1. O vacancy near the SiO₂/Si(001) interface (model 2), 0.3 Å into the amorphous SiO2 from interface 1, total charge +1, reaction: among the atoms of Si-H-Si, a step that breaks Si-H and forms Si-Si and O-H: r2SCAN (remark: one path at one site in one model; not checked against measurements) reaction energy (final less initial state) 0.96 eV
2. regular O atom near the a-HfO₂/a-InGaZn₄O₇ interface, 5.5 Å into the amorphous HfO2 from interface 2, total charge +1, reaction: among the atoms of O-H, a step that breaks O-H, O-Hf, Hf-H and Hf-O and forms Ga-O, O-Hf, O-Hf, Hf-O, Hf-O, Hf-O and O-H: HISS (remark: one path at one site in one model; an end point may not be fully relaxed; not checked against measurements) reaction energy (final less initial state) -1.35 eV